{"compound": "CuMnGaS3", "space_group": "P1", "method": "HSE06", "calculated band gap [eV]": 1.7}
{"compound": "TaNbWSi6", "space_group": "Fmm2", "system": "(100) surface, 6.9 Å film", "method": "HSE03", "calculated band gap [eV]": 0.0}
{"compound": "ordered InP0.5Sb0.5", "system": "thin (110)-oriented layer, ~9 Å thick, outermost P replaced by As", "method": "HSE06", "calculated band gap [eV]": 1.5}
{"compound": "CoAuSn6", "space_group": "R-3, No. 148", "method": "HSEsol", "calculated band gap [eV]": 0.0}
{"compound": "NbMoS3Se", "space_group": "Cm", "method": "r²SCAN+D3(BJ)", "calculated band gap [eV]": 0.0}
{"compound": "Sc3NiAl3Si2", "space_group": "P-62m", "method": "HISS", "calculated band gap [eV]": 0.0}
{"compound": "La4PdPt7Ag2Ga6", "space_group": "I-42m, No. 121", "method": "HSE06", "calculated band gap [eV]": 0.0}
{"compound": "MgGaVS3Se", "space_group": "Cm, No. 8", "method": "HSE06", "calculated band gap [eV]": 2.1}
{"compound": "MoNi8", "space_group": "I4/mmm, No. 139", "system": "(100) surface plane, 14.9 Å thick", "method": "HSE06", "calculated band gap [eV]": 0.0}
{"compound": "SrMgSe2", "space_group": "R-3m, No. 166", "system": "(11-20) surface plane, 10.3 Å thick", "method": "HSE06", "calculated band gap [eV]": 2.3}
{"compound": "RuNiCuAl2", "space_group": "I4mm, No. 107", "system": "(110) surface plane, 8.4 Å thick", "method": "AM05", "calculated band gap [eV]": 0.0}
{"compound": "monoclinic aluminum niobate", "method": "HSE06", "calculated band gap [eV]": 5.2}
{"compound": "AcHO2", "space_group": "P21/m, No. 11", "system": "(100) surface plane, 17.3 Å thick", "method": "HSE06", "calculated band gap [eV]": 4.3}
{"compound": "TiS2I2", "space_group": "C2/m, No. 12", "system": "two-dimensional structure, 3-layer", "method": "HSE06+D3", "calculated band gap [eV]": 1.7}
{"compound": "NaNdO2", "space_group": "I41/amd, No. 141", "system": "(001) surface plane, 5.3 Å thick", "method": "HSE06", "remark": "doubtful", "calculated band gap [eV]": 3.0}
{"compound": "dimanganese arsenide", "space_group": "F-43m, No. 216", "system": "(110) surface plane, 5.8 Å thick", "method": "PBEsol", "remark": "doubtful", "calculated band gap [eV]": 0.0}
{"compound": "Cs2SrZn2S4", "space_group": "C2/m", "system": "(010) surface, 8.1 Å film", "method": "HISS", "calculated band gap [eV]": 2.9}
{"compound": "Mg2CdS2Se", "space_group": "Cmc21, No. 36", "system": "(100) surface plane, 18.5 Å thick", "method": "HSE06", "calculated band gap [eV]": 3.5}
{"compound": "Cd3ZnTe3Se", "space_group": "Cm", "method": "HSE06", "calculated band gap [eV]": 1.7}
{"compound": "BaCu4P2", "space_group": "C2/m, No. 12", "method": "r²SCAN+SOC", "calculated band gap [eV]": 0.0}
{"compound": "MgScS2", "space_group": "R-3m", "system": "(11-20) surface, 3.6 Å film", "method": "r²SCAN+rVV10", "calculated band gap [eV]": 0.0}
{"compound": "Zr4NbN4", "space_group": "I4/m, No. 87", "system": "(100) surface plane, 14.1 Å thick", "method": "HSEsol", "calculated band gap [eV]": 0.0}
{"compound": "cesium hexachlororuthenate(IV)", "space_group": "Fm-3m, No. 225", "system": "(110) surface plane, 7.2 Å thick", "method": "HSE06", "calculated band gap [eV]": 1.8}
{"compound": "CuMnBiSe3", "space_group": "P21/m, No. 11", "method": "HSE06", "remark": "not the ground state", "calculated band gap [eV]": 0.8}
{"compound": "Ba2AuN2", "space_group": "C2/c", "system": "(010) surface, 8.5 Å film", "method": "vdW-DF3-opt1", "calculated band gap [eV]": 0.0}
{"compound": "Ta5Co", "space_group": "Cmmm, No. 65", "system": "(010) surface plane, 6.6 Å thick", "method": "HSE06", "calculated band gap [eV]": 0.0}
{"compound": "Li2RaSnSe4", "space_group": "I-42m", "system": "(100) surface, 7.1 Å film", "method": "HSE06", "calculated band gap [eV]": 3.0}
{"compound": "scandium tantalate", "space_group": "Pmn21, No. 31", "system": "(100) surface plane, 3.9 Å thick", "method": "HISS+SOC", "calculated band gap [eV]": 7.2}
{"compound": "SrPO3F", "space_group": "P21/c", "method": "HSE06", "calculated band gap [eV]": 7.3}
{"compound": "Ru2NiCu5", "space_group": "P3m1, No. 156", "system": "(11-20) surface plane, 5.1 Å thick", "method": "HISS", "calculated band gap [eV]": 0.0}
{"compound": "lanthanum indate", "space_group": "P21/m, No. 11", "system": "(010) surface plane, 6.1 Å thick", "method": "HSE06", "calculated band gap [eV]": 3.9}
{"compound": "SrPdMnGe2", "space_group": "I-4m2, No. 119", "system": "(100) surface plane, 6.4 Å thick", "method": "HISS", "calculated band gap [eV]": 0.0}